1. Ge2N4Sn in P2_1/m, No. 11: DFT (PBE) (remark: doubtful: it includes the strain energy of another functional's geometry) mixing enthalpy with respect to P63/m Ge3N4 and P63/m Sn3N4 35.65 meV atom⁻¹